bare copper(111), reaction HfCpCl3 → Hf(C5H5)Cl2* + Cl* (HfCpCl3 = trichloro(cyclopentadienyl)hafnium) at a full inhibitor layer of butanethiol (bound by BuSH → C4H9S* + ½ H2; 6.1 per nm²), less one molecule per cell,, 1.48 nm² surface unit cell, gas-phase pressure of 10 Pa
functional: transition-state theory on r2SCAN+rVV10
remark: not checked against measurements; a product has no bond to the surface, and might desorb; the product can fall back, so it assumes a further step that takes 1 s; with estimated vibrations
base-10 logarithm of the per-site net rate in s⁻¹ at 150 °C, assuming no competing reactions: -24.7
base-10 logarithm of the per-site net rate in s⁻¹ at 250 °C, assuming no competing reactions: -22.0
base-10 logarithm of the per-site net rate in s⁻¹ at 350 °C, assuming no competing reactions: -20.7

interstitial H near the interface of nitrided SiO2 on 4H-SiC(11-20), 5.5 Å from interface 1 in a-SiO2, bonded to 1 O for q = +1 and to 1 Si for q = -1
functional: DFT-HSE06
remark: one site in one model; a metastable level; its depth differs with its charge; this method missed its lab check
thermodynamic transition level ε(0/-1) relative to the valence band maximum of amorphous SiO2: 3.86 eV
separation between the amorphous SiO2 conduction-band edge and the 0/-1 trap level, EC − Et: 3.61 eV